1. Ge2PBr (Pmn21), sheet, 1 layer: DFT-PBE ionization potential (IP) 5.47 eV
2. BaSrAlNbO<sub>6</sub> (I4/mmm): HSE06@PBE calculated bandgap energy 2.47 eV
3. HfTiSi<sub>2</sub> (P2<sub>1</sub>/m): DFT-r2SCAN electronic DOS in a window of about ±0.2 eV centered on the Fermi energy 0.249 states/eV per atom
4. eta-AuSn4 (Ccce), (001) surface, 6.5 Å film: DFT-PBEsol specific surface energy 0.58 J m-2